Simulation summary

HfCl4 adsorbed on a full inhibitor layer of aniline (bound by aniline + OH* → C6H6N* + H2O; 4.2 per nm²), less one molecule per cell, on amorphous HfO2 with 6.7 OH per nm² (1.19 nm² cell, gas at 10 Pa) was studied in transition-state theory on r²SCAN+rVV10 (remark: not checked against measurements; it binds more strongly between the inhibitors; one patch of a glass that a learned potential made; rates may be too high at low temperature; with estimated vibrations), where its lg θeq for molecular adsorption at 250 °C, with no reactions considered equals -6.6.
The reaction [CH3O3S]* + Ru(tmm)(CO)3 → [CH3O3S]Ru(tmm)(CO)2* + CO (Ru(tmm)(CO)3 = tricarbonyl(trimethylenemethane)ruthenium) at a full inhibitor layer of methanesulfonic acid (bound by MeSO3H → CH3SO3* + ½ H2; 5.4 per nm²), less one molecule per cell, on clean copper (111) surface (10 Pa gas pressure, 1.48 nm² cell) was studied in transition-state theory on r²SCAN+rVV10 (remark: not checked against measurements; the reference layer relaxed to a lower form; with estimated vibrations), where its log10(r_net / s⁻¹) per site at 150 °C, competing reactions neglected equals -15.7, its log10(r_net / s⁻¹) per site at 250 °C, competing reactions neglected equals -12.9 and its log10(r_net / s⁻¹) per site at 350 °C, competing reactions neglected equals -11.0.